First-principles data

[r2SCAN+rVV10] Al_Hf–V_O complex at the 180° (100) domain wall in orthorhombic Pca2_1 Hf0.5Zr0.5O2, with the tetragonal pattern reversed and the polar layers in register, cations ordered in planes that alternate along c, charge +1, defect at (0, 0, 0) and (-0.25, -0.25, -0.25) of the non-polar parent's cell, 3-fold O site, one defect per 51 Å² of wall, wall moving with oxygen crossing the cation plane (remark: not checked against measurements): activation energy for motion of an equal area of pristine domain wall = 0.112 eV
[HSE06 on r2SCAN+rVV10 geometries] V_O at the 180° (010) DW in polar o-phase HfO2 (Pca2_1), with the tetragonal pattern kept and the polar layers in register, charge +2, defect at (0.25, 0.75, 0.25) of the non-polar parent's cell, 3-fold O site, one defect per 106 Å² of wall, wall moving with oxygen staying in its cation tetrahedron (remark: not checked against measurements): activation energy for motion of an equal area of pristine domain wall = 0.504 eV
[HSE06 on r2SCAN+rVV10 geometries] a proton bound to O at the 180° domain wall on (010) in polar orthorhombic (Pca21) Hf0.5Zr0.5O2, with the tetragonal pattern kept and the polar layers in register, cations ordered in planes that alternate along c, charge +1, defect at (0.25, 0.25, 0.25) of the non-polar parent's cell, 4-fold O site, one defect per 53 Å² of wall, wall moving with oxygen staying in its cation tetrahedron (remark: not checked against measurements): activation energy for motion of an equal area of pristine domain wall = 0.145 eV
[r2SCAN+rVV10] Mg in place of Al paired with a vacancy of N at the 180° domain wall on (10-10) in wurtzite AlN, the zigzag inversion boundary IDB*, charge +2, defect at (0.333, 0.667, 0) and (-0.333, 0.333, 0) of the non-polar parent's cell, one defect per 93 Å² of wall, wall moving held flat (remark: not checked against measurements): activation energy for motion of an equal area of pristine domain wall = 3.109 eV
[PBEsol on r2SCAN+rVV10 geometries] La in place of Hf paired with a vacancy of O at the 180° domain wall on (010) in polar orthorhombic (Pca21) Hf0.5Zr0.5O2, with the tetragonal pattern kept and the polar layers in register, cations ordered in planes that alternate along c, charge +1, defect at (0, 0, 0) and (-0.25, -0.25, 0.25) of the non-polar parent's cell, 3-fold O site, one defect per 53 Å² of wall, wall moving with oxygen staying in its cation tetrahedron (remark: not checked against measurements): activation energy for motion of an equal area of pristine domain wall = 0.127 eV
[LDA on r2SCAN+rVV10 geometries] F on the O site at the 180° ferroelectric domain wall on the (100) plane in tetragonal PbTiO3, with a and b clamped to SrTiO3, charge +1, defect at (0.5, 0.5, 0) of the non-polar parent's cell, one defect per 65 Å² of wall, wall moving held flat (remark: not checked against measurements; may not be converged with the cell's length): activation energy for motion of an equal area of pristine domain wall = 0.360 eV
[LDA on r2SCAN+rVV10 geometries] N on the O sublattice at the 180° domain boundary on (100) in polar orthorhombic ZrO2 (Pca2_1, No. 29), with the tetragonal pattern reversed and the polar layers in register, charge -1, defect at (0.25, 0.75, 0.25) of the non-polar parent's cell, 3-fold O site, one defect per 51 Å² of wall, wall moving with oxygen crossing the cation plane (remark: not checked against measurements): activation energy for motion of an equal area of pristine domain wall = 0.103 eV
[PBEsol on r2SCAN+rVV10 geometries] Y in place of Hf paired with a vacancy of O at the 180° domain wall on (100) in polar orthorhombic (Pca21) Hf0.5Zr0.5O2, with the tetragonal pattern kept and the polar layers in register, cations ordered in planes that alternate along c, charge +1, defect at (0, 0, 0) and (0.25, -0.25, 0.25) of the non-polar parent's cell, 3-fold O site, one defect per 51 Å² of wall, wall moving with oxygen staying in its cation tetrahedron (remark: not checked against measurements; depends on the cell's width): activation energy for motion of an equal area of pristine domain wall = 0.294 eV
[r2SCAN on r2SCAN+rVV10 geometries] Si_Hf defect at the head-to-tail 90° (011) domain wall in Pca21 Hf0.5Zr0.5O2, a twin that exchanges b and c, by the operation (a,c,b), cations ordered in planes that alternate along a, charge 0, defect at (0, 0, 0) of the non-polar parent's cell, one defect per 75 Å² of wall, wall moving with oxygen staying in its cation tetrahedron (remark: not checked against measurements): activation energy for motion of an equal area of pristine domain wall = 0.054 eV
[LDA on r2SCAN+rVV10 geometries] Al in place of Zr paired with a vacancy of O at the 180° domain wall on (010) in polar orthorhombic (Pca21) ZrO2, with the tetragonal pattern reversed and the polar layers in register, which is locally Pbca, charge +1, defect at (0, 0, 0) and (-0.25, -0.25, 0.25) of the non-polar parent's cell, 3-fold O site, one defect per 54 Å² of wall, wall moving with oxygen crossing the cation plane (remark: not checked against measurements): activation energy for motion of an equal area of pristine domain wall = 0.690 eV
[r2SCAN+rVV10] a vacancy of N at the 180° domain wall on (21-30) in wurtzite GaN, an IDB* with a kink every 2½ cells, whose step moves those kinks, charge +1, one defect per 87 Å² of wall (remark: not checked against measurements): activation energy for motion of an equal area of pristine domain wall = 1.138 eV
[r2SCAN+rVV10] La_Hf–V_O complex at the 180° (010) domain wall in orthorhombic Pca2_1 HfO2, with the tetragonal pattern reversed and the polar layers in register, which is locally Pbca, charge +1, defect at (0, 0, 0) and (-0.25, -0.25, 0.25) of the non-polar parent's cell, 3-fold O site, one defect per 53 Å² of wall, wall moving with oxygen crossing the cation plane (remark: not checked against measurements): activation energy for motion of an equal area of pristine domain wall = 0.826 eV